First-principles data

crystal; system; functional; remark; result
Al₂O₃ (amorphous, surface OH: 7.2 nm⁻²); "band of the symmetric Si-C stretch of CH3 bonded to Si (mixed with the motion of the slab's own bonds; rock of CH3 bonded to Si; one mode per cell) at the reacting site after the step O-H* + SiMe3(NMe2) → O-SiMe3* + HNMe2, 1.1 nm² supercell"; PBEsol; "such values missed their lab check in r2SCAN+rVV10; one small patch, and a learned potential made the glass; the product may have lower forms"; harmonic vibrational frequency 637 cm⁻¹
α-cristobalite SiO2(101) with 4.9 single silanols per nm²; "band of the antisymmetric deformation of CH3 bonded to C (mixed with the scissor of CH2 bonded to two C; 2 modes per cell) at the reacting site after the step O-H* + Si(nPr)Cl3 → O-Si(nPr)Cl2* + HCl, 1.6 nm² cell"; PBEsol; "such values missed their lab check in r2SCAN+rVV10; the product may have lower forms"; intensity-weighted band centre (harmonic) 1424 cm⁻¹